dissociation step *COH → *OH + *C on the (100) facet of Rh | r2SCAN+rVV10//rev-vdW-DF2 (remark: not checked against measurements) | reaction energy (each species adsorbed separately): -0.61 eV
the reaction OH* → H* + O* on Ru(10-15) precovered with 8.9 O per nm², 1.35 nm² cell | RPBE//rev-vdW-DF2 (remark: not checked against measurements; the layer rearranges into a higher form than its reference, and a lower one may exist; the search may have missed a lower arrangement of the layer) | reaction energy (each species adsorbed separately): 0.81 eV